First-principles data

interstitial F in amorphous In-Ga oxide (In:Ga = 2:1), at a site where it rests at charge -1 as a fluoride ion, with F bonded to Ga at 1.98 Å, In at 2.30 Å, Fermi level at the conduction band minimum, against ½F2
functional: HISS
remark: a learned potential made the glass; not checked against measurements; one site in one model
energy required to form the defect in charge state -1: -3.73 eV

a-In-Ga-O (cation ratio In:Ga = 1:5), O atom (bonded to 3 Ga; 3.16 Å from the defect) at an O vacancy holding one H (charge -1; as H on metal; the missing O was bonded to 3 Ga; nearest metals Ga at 1.6 Å, In at 1.8 Å, Ga at 2.1 Å, Ga at 3.1 Å and Ga at 3.4 Å)
functional: r2SCAN
remark: not checked against measurements; a learned potential made the glass; metals trap two of the electrons, and in HSE06 such forms are almost never as stable as charge +1; without the cell's charged background, about 0.2 eV higher per unit of positive charge; with the core hole its sign may differ
O 1s binding energy shift in the initial-state approximation, relative to the O mean in the pristine film: -0.31 eV
initial-state O 1s core-level shift (CLS) from the same atom's binding energy in the pristine structure: -0.45 eV

amorphous mixed oxide of indium, gallium and zinc in the atomic proportions 2:1:2, O atom (bonded to 4 In; 3.59 Å from the defect) at interstitial H (charge -1; as a hydroxyl; nearest metals Zn at 2.3 Å, Zn at 2.4 Å, In at 2.5 Å, In at 2.7 Å and In at 3.3 Å)
functional: LAK on r²SCAN geometries
remark: such values missed their lab check; a learned potential made the glass; metals trap two of the electrons, and in HSE06 such forms are almost never as stable as charge +1; includes a lasting rearrangement of the glass
C_Q (e²qQ/h) of ¹⁷O: 2.13 MHz

CH₃C(C)CH₃(a) → CH₃C(C)CH₂(a) + H(a) on the Ru(0001) facet
functional: rev-vdW-DF2
remark: not checked against measurements
energy of reaction with all species adsorbed separately: -0.27 eV

gas-phase reaction CH2C(NH2)NH2 → CH2C(NH)NH2 + H
functional: a collision-limit estimate on PBE0-D3(BJ) with Lindemann falloff
remark: not checked against measurements
log10(k_max / s⁻¹) at 300 °C in 100 Pa N₂, with k_max an upper bound on the rate constant: -14.5

bare Cu(111) versus hydroxylated monoclinic ZrO2(-111), with 4.5 bridging OH per nm², initial uptake of (cyclopentadienyl)trimethoxohafnium with no inhibitor, precursor at 10 Pa
functional: transition-state theory on r²SCAN+rVV10 (no better than guessing on published processes)
remark: this method missed its lab check on sticking probabilities; first steps on ideal surfaces, not a film's selectivity; the limits are for a further step that takes 1 s or no time; this approach missed its lab check on selectivity; uptake on ZrO2 may be too high
lower bound on the base-10 logarithm of the uptake rate on Cu(111) relative to ZrO₂ at 150 °C: -1.7
lower bound on the base-10 logarithm of the uptake rate on Cu(111) relative to ZrO₂ at 250 °C: -5.2
lower bound on the base-10 logarithm of the uptake rate on Cu(111) relative to ZrO₂ at 350 °C: -6.6
upper bound of log_10(r_Cu(111)/r_ZrO₂), r = uptake rate, at 150 °C: -0.2
upper bound of log_10(r_Cu(111)/r_ZrO₂), r = uptake rate, at 250 °C: -1.4
upper bound of log_10(r_Cu(111)/r_ZrO₂), r = uptake rate, at 350 °C: -2.4

hydroxylated α-Al₂O₃(0001) surface with 15.3 bridging OH groups per nm², ordered monolayer of the silanetriol C4H12O3Si (O-H* + R-Si(OH)3 → O-Si(OH)2R* + H2O, R = butyl), areal density 3.41 nm⁻², 2-molecule supercell
functional: rev-vdW-DF2
remark: this kind of calculation missed its lab check; such tilts were far too large; the silanes aren't cross-linked
average tail tilt angle from the surface normal: 20 deg

non-crystalline SiO₂ carrying 4.1 OH per nm² of surface, Si atom (in Cl4HOSi2; bonded to O, Cl and Si, and to O of the surface) of the adsorbed product of the step O-Si(SiCl3)Cl2* + H2O → O-Si(SiCl3)Cl(OH)* + HCl (earlier: Si2Cl6 binds at O-H and loses Cl as HCl; SiCl3 = trichlorosilyl), surface concentration Γ = 0.69 nm⁻²
functional: HSE06 ΔSCF on r²SCAN+rVV10 geometries
remark: not checked against measurements; one small patch, and a learned potential made the glass; the surface is metastable, as it has a lower form; the product may have lower forms
ΔBE(Si 2p3/2) vs. Si bonded to 3 Cl and Si in Si₂Cl₆(g): -1.13 eV

Si–N bond cleavage by H2O, aided by H₂PO₄⁻(aq), in the SiF₃-NHSiH₃ cluster model of silicon nitride, extra explicit waters: 3, etchant: 1 M, mechanism: associative
functional: ωB97M-V/SMD//B3LYP-D4
remark: this method missed its lab check; ωB97M-V's Si-N barriers are far below those from measured etch rates
gas-phase electronic energy component of the Gibbs free energy of activation at 25 °C: -3.0 kJ mol⁻¹
continuum solvation contribution to the Gibbs energy of activation at 25 °C: 61.5 kJ mol⁻¹
ZPE correction to the activation free energy at 25 °C: -5.7 kJ mol⁻¹
thermal enthalpy contribution to ΔG‡ at 25 °C: 1.2 kJ mol⁻¹
entropic barrier −TΔS‡ at 25 °C: -5.3 kJ mol⁻¹

GaN (wurtzite), (0001) film strained biaxially by +2%, single-domain switching through the nonpolar layered hexagonal structure
functional: HSE06 on r²SCAN+rVV10 geometries
calculated band-gap energy (at the transition state): 2.96 eV

amorphous HfO2 with 6.7 OH per nm², tricarbonyl(trimethylenemethane)ruthenium adsorbed on a full inhibitor layer of acetic acid (bound by AcOH + OH* → C2H3O2* + H2O; 6.7 per nm²), less one molecule per cell,, 1.19 nm² cell, gas at 10 Pa
functional: transition-state theory on r²SCAN+rVV10
remark: not checked against measurements; one patch of a glass that a learned potential made; with estimated vibrations
log10(equilibrium coverage) of the molecularly adsorbed species at 250 °C, as a fraction of sites and with reactions neglected: -9.5

SiHI + Cl⁺ + 2e⁻ channel in the electron ionization of gas-phase SiHClI
functional: CCSD(T)//ωB97X-D3(BJ)
remark: not checked against measurements
thermodynamic threshold energy at 0 K: 16.15 eV

a-In-Zn-O (cation ratio In:Zn = 1:3), Zn atom (bonded to 4 O; 2.95 Å from the defect) at an O vacancy holding one H (charge -1; as H on metal; the missing O was bonded to 4 Zn; nearest metals Zn at 1.3 Å, Zn at 1.7 Å, Zn at 1.7 Å, Zn at 2.8 Å and In at 3.3 Å)
functional: r2SCAN
remark: not checked against measurements; a learned potential made the glass; it may ionize in a larger cell; metals trap two of the electrons, and in HSE06 such forms are almost never as stable as charge +1; includes a lasting rearrangement of the glass; without the cell's charged background, about 0.2 eV higher per unit of positive charge; with the core hole its sign may differ
Zn 1s binding energy shift in the initial-state approximation, relative to the Zn mean in the pristine film: -0.37 eV
initial-state Zn 1s core-level shift (CLS) from the same atom's binding energy in the pristine structure: -0.07 eV

NbC in Fm3̄m, one H atom captured by the Nb monovacancy
functional: r²SCAN+rVV10 on rescaled r²SCAN geometries
remark: not checked against measurements
log10 of the vacancy concentration per host atom required to trap 50% of the H at 100 °C: -26.3
log10 of the vacancy concentration per host atom required to trap 50% of the H at 400 °C: -14.9
log10 of the vacancy concentration per host atom required to trap 50% of the H at 800 °C: -9.6

diamond cubic Si in Fd-3m, Ge on Si's site, neutral
functional: r2SCAN
isotropic on-site force constant of Ge: 13.2 eV/Å²

clean Pt(111) surface, MoCl5 adsorbed on a full inhibitor layer of (dimethylamino)trimethylsilane (bound by SiMe3(NMe2) → SiC5H14N* + ½ H2; 1.8 per nm²), cell footprint 1.67 nm²
functional: r²SCAN+rVV10
remark: the inhibitors move aside, over an unknown barrier
d(Cl_ads–Pt_surf), shortest: 2.40 Å
d(Mo_ads–Pt_surf), shortest: 2.51 Å
precursor Mo height above the top non-hydrogen atom of the undisturbed layer: -2.5 Å
adsorbate net charge from Bader analysis: -0.74 e

clean Mo(110) surface, surface Mo atom (bonded to 10 Mo, and to C and 2 O of the adsorbate; 0.1 Å above the adsorbate-free surface's top heavy atom) beside intact adsorbed CO2, surface concentration Γ = 0.89 nm⁻²
functional: r²SCAN+rVV10
remark: at best metastable, as a reacted form is lower
minimum Mo–Mo bond length: 2.70 Å
maximum Mo–Mo bond length: 3.19 Å
distance from surface Mo to the bonded C atom of the adsorbate: 2.22 Å
distance from surface Mo to the bonded O atom of the adsorbate: 2.27 Å

gas-phase dissociative ionization e⁻ + MeSH → SMe⁺ + H + 2 e⁻, parent molecule: methanethiol
functional: r²SCAN-D4//ωB97X-D3(BJ)
remark: not checked against measurements
thermodynamic threshold energy at 0 K: 12.62 eV

gas-phase abstraction Ir(acac)(CO)2 + H → Ir(CH3C(O)CHC(CH2)O)(CO)2 + H2, acac: acetylacetonate
functional: PBE0-D3(BJ)//ωB97X-D3(BJ)
remark: the same calculation in ωB97M-V missed its lab check on transition metals' reaction enthalpies
enthalpy of reaction at 298 K: -36.5 kJ mol⁻¹

decomposition of chemisorbed or physisorbed Al(C₂H₅)₂F to surface-bound Al(C₂H₅)₂ and F on Al/Ni-terminated NiAl(110)
functional: RPBE//rev-vdW-DF2
remark: this method puts whole depositions too far uphill
energy of reaction with all species adsorbed separately: 0.44 eV

removal of one neutral chlorine atom from TiCl₃(OH)⁺ in vacuum to leave TiCl₂(OH)⁺
functional: ωB97M-V//ωB97X-D3(BJ)
remark: not checked against measurements
energy change on dissociation at 0 K: 1.44 eV

amorphous HfOF2, reaction HfBr* + 3 F* → Hf vacancy + HfF3Br(g) at a top Hf atom (originally bonded to 6 F), 1.39 nm² cell
functional: r²SCAN+rVV10
remark: not checked against measurements; one site of one small amorphous model
desorption energy (E_des) of the etch product: 2.85 eV

bare Cu(111), tricarbonyl(trimethylenemethane)ruthenium adsorbed on a full inhibitor layer of trichloro(propyl)silane (bound by Si(nPr)Cl3 → SiC3H7Cl2* + Cl*; 2.0 per nm²), less one molecule per cell,, 1.48 nm² cell
functional: r²SCAN+rVV10
remark: not checked against measurements
adsorption energy for molecular (undissociated) adsorption, negative if favourable: -1.22 eV

the aqueous cleavage of the Si-O bond of Si(CH3)(OH)2-OSiH3 (a cluster model of a low-k organosilicate) by HCl, 3 further explicit waters, etchant at 1 mol/L, its parts already together, associative path
functional: LC-ωPBE-D3(BJ)/SMD//B3LYP-D4
remark: this method missed its lab check
ΔG(separated reactants → reactant complex) at 25 °C: 9.6 kJ mol⁻¹
free energy of TS1 with respect to the isolated reactants at 25 °C (Si–Cl formation with 2 H transfers): 82.9 kJ mol⁻¹
free energy of the adduct intermediate relative to the isolated reactants at 25 °C: 82.8 kJ mol⁻¹
Gibbs free energy change from the separated reactants to the product complex at 25 °C: 50.9 kJ mol⁻¹

NH3 adsorbed on fluorinated MgO(111), with 13.1 bridging F per nm², molecular adsorbate, areal density 1.09 nm⁻²
functional: r²SCAN+rVV10
adsorbate charge state from Bader charge analysis (net charge, electron gain negative): 0.03 e
vacuum-level change caused by the adsorbate: -0.71 eV

glassy InGaZnO₄, reaction Ga-O + H2 → Ga-H + H-O of one molecule with one Ga-O bond, at one 1.86 Å bond picked as typical, with the attacked Ga bonded to 4 O, and the leaving O to 2 Ga, 1 Zn and 1 In at angles of 83°, 98° and 116° to the bond, with the molecule beside it, before it reacts
functional: r²SCAN+rVV10
remark: a learned potential made the glass
Bader atomic charge Q of the attacked gallium centre: 1.88 e
q_Bader(leaving O): -1.29 e
Bader charge q of the attacking H from the incoming molecule: 0.01 e
net Bader charge on the transferring H: -0.02 e

a (001) superlattice of rutile TiO2 and SnO2, 2 and 1 cation planes in turn, stress-free, space group P21/c, the ideal rutile cell's axes a ≤ b, single domain at 0 K and fixed strain
functional: PBEsol
remark: the same calculation in r2SCAN+rVV10 missed its lab check; the rutile cell can't hold a distortion that may lower it; undoped rutile TiO2 comes out much too soft
secant permittivity along the layer normal between ±1 MV/cm: 47.3
out-of-plane ΔP at E = 1 MV/cm: 4.10 μC/cm²
energy storage density (ESD) for a cross-plane field of 1 MV/cm: 2.05 J/cm³

an O vacancy holding one H in amorphous In-Ga-Zn oxide (In:Ga:Zn = 4:1:1), mean over sites
functional: HSE06 + transition-state theory with r²SCAN prefactors
remark: a learned potential made the glass; not checked against measurements; in r2SCAN it would probably ionise first at some sites
log₁₀ Γ (Γ in s⁻¹), minimum-barrier H hop between metal sites, charge +1, T = 100 °C: -8.0
log₁₀ Γ (Γ in s⁻¹), minimum-barrier H hop between metal sites, charge +1, T = 250 °C: -1.8
log₁₀ Γ (Γ in s⁻¹), minimum-barrier H hop between metal sites, charge +1, T = 400 °C: 1.6

Ni₃Bi₂S₂ in C2/m, r2SCAN-optimized geometry, lattice parameters a > b > c
functional: r²SCAN + Boltzmann transport with a constant mean free path
remark: this method missed its lab check; the bands' parts of the mean Hall coefficient nearly cancel, so unequal scattering could change even its sign
direction-averaged ordinary low-field Hall coefficient R_H at 295 K (negative for electrons): 1.15 ×10⁻¹⁰ m³/C

gas-phase reaction AlMe2(NHMe) → AlHMe2 + HN=CH2
functional: ωB97M-V//PBE0-D3(BJ)
remark: not checked against measurements; the saddle lies below the separated products
H_TS − H_reactants at 298 K, single step: 165.4 kJ mol⁻¹
one-step Gibbs energy of the transition state relative to the reactants at 298 K and 1 bar: 171 kJ mol⁻¹
one-step Gibbs energy of the transition state relative to the reactants at 500 K and 1 bar: 173 kJ mol⁻¹
one-step Gibbs energy of the transition state relative to the reactants at 700 K and 1 bar: 175 kJ mol⁻¹

gaseous Rh(MeCp)(CO)2⁻, doublet, anion of: dicarbonyl(methylcyclopentadienyl)rhodium
functional: ωB97X-D3(BJ)
lowest CO ligand spin population (Hirshfeld): 0.13
maximum Hirshfeld spin on an individual carbonyl ligand: 0.20

unimolecular decomposition AlF₂(NH₂)⁻ → F + AlF(NH₂)⁻ in vacuum
functional: ωB97M-V//ωB97X-D3(BJ)
remark: not checked against measurements
energy change on dissociation at 0 K: 5.48 eV